DFT results

GaMg<sub>7</sub> (P-6m2) was studied in r²SCAN, where its G-modulus equals 21 GPa and its Young's modulus equals 55 GPa.

CeLi<sub>2</sub>As<sub>2</sub> (P-3m1) was studied in HSE, where its calculated VBM–CBM gap equals 1.19 eV.

Within PET-MAD corrected by r2SCAN, by classical dynamics, ZrTa2B6 (P6/mmm) (temperature: 1600) is found to have a mean linear thermal expansion coefficient from 300 to 1600 K by molecular dynamics with a DFT-corrected potential of 9.0 ppm/°C.

Ba10Cu5O17 (P-1) was studied in r2SCAN+DMFT at 600 K, paramagnetic, where its m*/m<sub>DFT</sub> from DMFT equals 1.32, its DMFT Sommerfeld coefficient per mole of formula units equals 59.3 mJ/(mol K²), its DMFT instantaneous local magnetic moment equals 0.864 μB, its DMFT persistent local moment equals 0.28 μB and its calculated paramagnetic-phase band gap from dynamical mean-field theory equals 0.0 eV.

Within r²SCAN, a (103)-oriented surface of Ta<sub>2</sub>ZrC<sub>3</sub> (Immm) is found to have a work function φ of 3.31 eV.

CrF<sub>3</sub> (R-3c) was studied in r2SCAN+U, where its G-modulus equals 47 GPa and its Young's modulus equals 105 GPa.

Ba<sub>2</sub>GeTe<sub>2</sub>Se<sub>2</sub> (P2<sub>1</sub>/m) was studied in the RPA on the bulk modulus (on r2SCAN's orbitals), where its bulk modulus K calculated within the RPA equals 29.4 GPa.

A (10-12)-oriented surface of MgLi<sub>4</sub>Ge (P-3m1) was studied in r²SCAN, where its work function φ equals 3.04 eV.